Calculated properties

We ran PBEsol on 4H-zinc(II) sulfide (P63mc) (under biaxial strain of +1.6% in the (0001) plane) and found that its lowest Γ-point phonon frequency excluding acoustic modes (imaginary reported as negative) is 52.57 1/cm.

When RbLaS2 (R-3m) (-1.2% biaxial strain in the (10-10) plane) is calculated with PBEsol, the lowest Γ-point phonon frequency excluding acoustic modes (imaginary reported as negative) is 71.95 1/cm, the mean clamped-ion dielectric constant is 4.870 and the directionally averaged long-wavelength refractive index is 2.207.

We ran LDA on a two-dimensional crystal of cuprous chloride and found that its lowest Γ-point phonon frequency excluding acoustic modes (imaginary reported as negative) is 70.52 1/cm.

We ran PBE on GeTiO4 (Cmmm) and found that its lowest Γ-point phonon frequency excluding acoustic modes (imaginary reported as negative) is 47.73 1/cm.

When Si2GeSn (P3m1) is calculated with PBEsol, the lowest Γ-point phonon frequency excluding acoustic modes (imaginary reported as negative) is 57.44 1/cm.

We ran PBEsol on TiCa2SiO6 (P4/mmm) and found that its lowest Γ-point phonon frequency excluding acoustic modes (imaginary reported as negative) is 31.58 1/cm, its mean clamped-ion dielectric constant is 5.107, its directionally averaged long-wavelength refractive index is 2.260 and its linear birefringence (e-ray index minus o-ray index) is -0.095.

When MoAl2 (P4/mmm) (-1.5% biaxial strain in the (001) plane) is calculated with EAM (force field), the lowest Γ-point phonon frequency excluding acoustic modes (imaginary reported as negative) is -59.61 1/cm.

When SnZrSi2O8 (Pm) is calculated with SevenNet-l3i5 (machine-learned potential), the lowest Γ-point phonon frequency excluding acoustic modes (imaginary reported as negative) is -68.30 1/cm.

When Cs2FI (R-3m) is calculated with vdW-DF-cx, the lowest Γ-point phonon frequency excluding acoustic modes (imaginary reported as negative) is 48.57 1/cm.

When alpha-cobalt metal is calculated with PBE, the lowest Γ-point phonon frequency excluding acoustic modes (imaginary reported as negative) is 147.1 1/cm.

We ran PET-OMat-S (machine-learned potential) on CoMgO2 (R-3m) and found that its lowest Γ-point phonon frequency excluding acoustic modes (imaginary reported as negative) is 219.3 1/cm.

We ran EAM (force field) on MoSi2-type AlAu2 and found that its lowest Γ-point phonon frequency excluding acoustic modes (imaginary reported as negative) is 95.28 1/cm.

We ran PBE+D3(BJ) on niobium disulphide (P-3m1) and found that its lowest Γ-point phonon frequency excluding acoustic modes (imaginary reported as negative) is 233.5 1/cm.

We ran PBEsol on alpha-cristobalite SiO2 (P41212) (+1% uniaxial strain along [001]) and found that its lowest Γ-point phonon frequency excluding acoustic modes (imaginary reported as negative) is 29.92 1/cm.

We ran PET-OMat-S+D3(BJ) (machine-learned potential) on a sheet of ZrSnSe4 (+3% biaxial strain in its plane) and found that its lowest Γ-point phonon frequency excluding acoustic modes (imaginary reported as negative) is 17.98 1/cm.

We ran PET-MAD-S 1.6 (machine-learned potential) on PbHgAuSb2 (Cm) and found that its lowest Γ-point phonon frequency excluding acoustic modes (imaginary reported as negative) is 11.29 1/cm.